{"compound": "Cs2MgMnH6", "space_group": "P-3m1, #164", "method": "r2SCAN", "magnetic moment [μB/atom]": 0.0}
{"compound": "K2Ni2CrSe4", "space_group": "C2/m, #12", "method": "r2SCAN", "magnetic moment [μB/atom]": 0.0}
{"compound": "Mg30NiTiO32", "space_group": "P4/mmm, #123", "method": "r²SCAN+U", "magnetic moment [μB/atom]": 0.0}
{"compound": "MoMn4Ir", "space_group": "F-43m, #216", "method": "r2SCAN", "magnetic moment [μB/atom]": 0.0}